formula  case  theory  remark  binding energy (positive if bound) relative to interstitial H 5.1 Å into the amorphous SiO2 (Fermi level at the VBM of monolayer MoS2) [eV]  binding energy (positive if bound) relative to interstitial H 5.1 Å into the amorphous SiO2 (Fermi level at mid-gap of monolayer MoS2) [eV]  binding energy (positive if bound) relative to interstitial H 5.1 Å into the amorphous SiO2 (Fermi level at the CBM of monolayer MoS2) [eV]
an O dangling bond (backed by one Si) with added H near the interface of amorphous SiO2 on monolayer MoS2  2.4 Å into the amorphous SiO2 from interface 2  HSE06+D3(BJ)  one site in one model; a lower structure may be missing; this method missed its lab check  3.00  3.58  3.13